Task: estimate the r²SCAN result for the (010) surface of Rh2O3(II)-type gallium oxide (10.0 Å thick film).
Answer: surface energy σ 1.75 J/m^2

Q: What does r²SCAN give for rhombohedral Na2Li2PbSb2 (#166)?
A: The theoretical E_gap is 1.00 eV.